DFT results

transition-state theory on HSE06-D3(BJ)//r²SCAN+rVV10 predicts that the reaction O-[C6H15Si]* + MoO2Cl2 → O-MoOCl2(O[C6H15Si])* at a full inhibitor layer of butyl(dimethylamino)dimethylsilane (bound by SiMe2(nBu)(NMe2) + H* → SiC6H15* + C2H7N; 2.7 per nm²), less one molecule per cell, on a-Al2O3 (7.2 OH/nm²) (1.11 nm² slab cell, gas phase at 10 Pa) (remark: not checked against measurements; an unconfirmed saddle; one patch of a glass that a learned potential made; the product can fall back, so it assumes a further step that takes 1 s; the reference layer relaxed to a lower form; the slab has a lower form; with estimated vibrations) has a log10 of the net rate per site in s⁻¹, ignoring competing reactions (250 °C) of -3.0, a log10 of the net rate per site in s⁻¹, ignoring competing reactions (400 °C) of -4.1 and a log10 of the net rate per site in s⁻¹, ignoring competing reactions (550 °C) of -5.9.

transition-state theory on optB88-vdW//r²SCAN+rVV10 gives the reaction Hf(OiPr)4 → Hf(OiPr)3* + OiPr* (Hf(OiPr)4 = tetraisopropoxohafnium) at a full inhibitor layer of acetylacetone (enol) (bound by Hacac → C5H7O2* + ½ H2; 2.7 per nm²) on pristine Cu(111) (1.48 nm² slab cell, gas phase at 10 Pa) (remark: not checked against measurements; a product has no bond to the surface, and might desorb; an unconfirmed saddle; includes a rearrangement of the surface; the inhibitors move aside, over an unknown barrier; the product can fall back, so it assumes a further step that takes 1 s; with estimated vibrations) a log10 of the net rate per site in s⁻¹, ignoring competing reactions (150 °C) of 4.1, a log10 of the net rate per site in s⁻¹, ignoring competing reactions (250 °C) of 2.4 and a log10 of the net rate per site in s⁻¹, ignoring competing reactions (350 °C) of -0.5.

transition-state theory on rev-vdW-DF2//r²SCAN+rVV10 predicts that the reaction Si(OH)(OtBu)3 → C12H27O4Si* + H* (by O-H scission, opening one of the surface's Si-N bonds; Si(OH)(OtBu)3 = tris(tert-butoxy)(hydroxy)silane) on a-Si3N4 slab terminated by NH2 (4.3 nm⁻²) and NH (4.3 nm⁻²) (1.16 nm² slab cell, gas phase at 10 Pa) (remark: this method missed its lab check on sticking probabilities; a lower path may exist; crowded by its periodic images; its edge-sharing tetrahedra may be unusually reactive; one patch of a glass that a learned potential made; the product can fall back, so it assumes a further step that takes 1 s; the slab has a lower form) has a log10 of the net rate per site in s⁻¹, ignoring competing reactions (150 °C) of 1.6, a log10 of the net rate per site in s⁻¹, ignoring competing reactions (250 °C) of -1.4, a log10 of the net rate per site in s⁻¹, ignoring competing reactions (350 °C) of -3.7 and a log10 of the net rate per site in s⁻¹, ignoring competing reactions (450 °C) of -5.4.

transition-state theory on optB88-vdW//r²SCAN+rVV10 gives the reaction Ta(NMe2)5 → Ta(NMe2)4* + NMe2* (Ta(NMe2)5 = pentakis(dimethylamido)tantalum) at a full inhibitor layer of acetic acid (bound by AcOH → C2H3O2* + ½ H2; 7.6 per nm²), less one molecule per cell, on pristine Ru(0001) (1.57 nm² slab cell, gas phase at 10 Pa) (remark: not checked against measurements; a surface atom is drawn up, over an unknown barrier; from a constrained structure, not a true saddle; the final products' energy is unknown; with estimated vibrations) a log10 of the net rate per site in s⁻¹, ignoring competing reactions (150 °C) of -77.3, a log10 of the net rate per site in s⁻¹, ignoring competing reactions (250 °C) of -63.8 and a log10 of the net rate per site in s⁻¹, ignoring competing reactions (350 °C) of -54.6.

transition-state theory on r²SCAN+rVV10 predicts that the reaction O-H* + BuCHCH2 → O-(BuCHCH2·H)* (BuCHCH2 = 1-hexene) on SiOCH, modeled as methylated amorphous SiO2 with 2.8 Si-CH3 and 1.4 OH per nm² (1.45 nm² slab cell, gas phase at 10 Pa) (remark: this method missed its lab check on sticking probabilities; one patch of a glass that a learned potential made; the slab may have a lower form) has a log10 of the net rate per site in s⁻¹, ignoring competing reactions (150 °C) of -15.2, a log10 of the net rate per site in s⁻¹, ignoring competing reactions (250 °C) of -12.5, a log10 of the net rate per site in s⁻¹, ignoring competing reactions (350 °C) of -10.7 and a log10 of the net rate per site in s⁻¹, ignoring competing reactions (450 °C) of -9.4.

transition-state theory on HSE06-D3(BJ)//r²SCAN+rVV10 gives the reaction O-H* + Ru(EtCp)2 → O-Ru(EtCp)* + EtCpH (Ru(EtCp)2 = bis(ethylcyclopentadienyl)ruthenium) at a full inhibitor layer of acetylacetone (enol) (bound by Hacac + OH* → C5H7O2* + H2O; 3.1 per nm²), less one molecule per cell, on a-Ta2O5 (4.7 OH/nm²) (1.27 nm² slab cell, gas phase at 10 Pa) (remark: not checked against measurements; a lower path may exist; one patch of a glass that a learned potential made; the slab has a lower form; with estimated vibrations) a log10 of the net rate per site in s⁻¹, ignoring competing reactions (150 °C) of -19.7, a log10 of the net rate per site in s⁻¹, ignoring competing reactions (250 °C) of -16.4 and a log10 of the net rate per site in s⁻¹, ignoring competing reactions (350 °C) of -14.1.

transition-state theory on r²SCAN+rVV10 gives the reaction [C5H4N]* + Hf(NMe2)4 → NMe2* + [C5H4N]Hf(NMe2)3* (Hf(NMe2)4 = tetrakis(dimethylamido)hafnium) at a full inhibitor layer of pyridine (bound by pyridine → C5H4N* + ½ H2; 4.7 per nm²) on bare W(110) (1.48 nm² cell, gas at 10 Pa) (remark: not checked against measurements; from a constrained structure, not a true saddle; the final products' energy is unknown; with estimated vibrations) a log10 of the net rate per site in s⁻¹, ignoring competing reactions (150 °C) of -47.6, a log10 of the net rate per site in s⁻¹, ignoring competing reactions (250 °C) of -39.8 and a log10 of the net rate per site in s⁻¹, ignoring competing reactions (350 °C) of -34.5.

transition-state theory on r²SCAN+rVV10 predicts that the reaction C4H7O2* + H* → nPrCOOH at a full inhibitor layer of butanoic acid (bound by nPrCOOH + OH* → C4H7O2* + H2O; 5.0 per nm²) on a-HfO2 (6.7 OH/nm²) (lateral cell area: 1.19 nm²) (remark: this method missed its lab check on layers' densities and losses; one patch of a glass that a learned potential made; the loss may only thin the layer) has a log10 of the net rate per site in s⁻¹, ignoring competing reactions (150 °C) of -11.0, a log10 of the net rate per site in s⁻¹, ignoring competing reactions (250 °C) of -5.2, a log10 of the net rate per site in s⁻¹, ignoring competing reactions (350 °C) of -1.3 and a log10 of the net rate per site in s⁻¹, ignoring competing reactions (450 °C) of 1.5.